Ir2As(311) surface [Fm-3m, no. 225] | r²SCAN+rVV10 | E_surf 2.10 J/m2
SrLaScGeO6 [R3], (02-21) surface | DFT-r2SCAN | E_surf 1.27 J/m2
Cu2HgO4(211) surface [I41/a, no. 88] | r²SCAN+U+rVV10 (remark: may be polar) | E_surf 1.41 J/m2
Ta4WGe3(321) surface [I4/mcm, no. 140] | DFT-r2SCAN | E_surf 2.13 J/m2
LuScAs2(100) surface [I41/amd, no. 141] | DFT-r2SCAN | E_surf 0.76 J/m2
SrLaMgTaO6(001) surface [Pc, no. 7] | DFT-r2SCAN (remark: may be polar) | E_surf 1.51 J/m2
W24N47Cl(11-1) surface [P1, no. 1] | DFT-r2SCAN (remark: perhaps lowered by a distortion) | E_surf 1.25 J/m2
Zr6In2N(311) surface [Fm-3m, no. 225] | DFT-r2SCAN | E_surf 1.75 J/m2
Sr4Zn3Si20(100) surface [Pm-3n, no. 223] | DFT-r2SCAN | E_surf 1.00 J/m2
Hf2Ni2AlSb(110) surface [I-42d, no. 122], without spin polarization | DFT-r2SCAN | E_surf 2.08 J/m2
Na3Ba4AgTe3SeF4(010) surface [Cm, no. 8] | r²SCAN+rVV10 | E_surf 0.76 J/m2
La2Po2O7(211) surface [Fd-3m, no. 227] | DFT-r2SCAN (remark: perhaps lowered by a distortion) | E_surf 0.89 J/m2
La3Y3IrGa2(21-30) surface [P-62m, no. 189] | DFT-PBEsol | E_surf 1.09 J/m2
Li13Zn11N12(010) surface [P1, no. 1] | DFT-r2SCAN | E_surf 1.05 J/m2
PdAl3(0001) surface [P63/mmc, no. 194] | DFT-PBEsol | E_surf 0.62 J/m2
In3Te2Se(310) surface [I4/mmm, no. 139] | r²SCAN+rVV10 | E_surf 0.36 J/m2
A15 V3Sb(210) surface | DFT-PBEsol | E_surf 2.38 J/m2
Ni3Al4O9(11-2) surface [C2/m, no. 12] | DFT-r2SCAN | E_surf 1.22 J/m2
Mg2Co5SiB2(210) surface [P4/mbm, no. 127], without spin polarization | DFT-r2SCAN | E_surf 2.62 J/m2
HfW7 [Im-3m], (310) surface | DFT-r2SCAN | E_surf 3.68 J/m2
Sr15Cu(O2)16(110) surface [C2/m, no. 12] | DFT-r2SCAN | E_surf 0.72 J/m2
Li3Ti3V5Co8Si8(001) surface [Pmm2, no. 25], without spin polarization | DFT-r2SCAN (remark: may be polar) | E_surf 2.66 J/m2
Cs3TiS3(1-10) surface [P-1, no. 2] | DFT-r2SCAN (remark: perhaps lowered by a distortion) | E_surf 0.25 J/m2
Co21Al2B6(100) surface [Fm-3m, no. 225] | RPBE | E_surf 2.31 J/m2
Pd3Pb3Bi4(112) surface [P4/m, no. 83] | DFT-r2SCAN | E_surf 0.45 J/m2
AgZn2GaSe4(101) surface [I-42m, no. 121] | DFT-r2SCAN | E_surf 0.45 J/m2
ditantalum carbide(221) surface [Pbcn, no. 60] | DFT-r2SCAN | E_surf 3.44 J/m2
Y5Ni2 [C2/c], (100) surface, no spin | DFT-r2SCAN | E_surf 1.12 J/m2
LiSr2TaO5(001) surface [Imma, no. 74] | DFT-r2SCAN | E_surf 1.21 J/m2
CsSc2ThTe2(001) surface [P4/mmm, no. 123], differently terminated | DFT-r2SCAN | E_surf 0.51 J/m2
AcMg3Sb3(11-23) surface [R-3, no. 148] | r²SCAN+rVV10 | E_surf 0.55 J/m2
RbScO2(101) surface [P212121, no. 19] | DFT-r2SCAN | E_surf 0.89 J/m2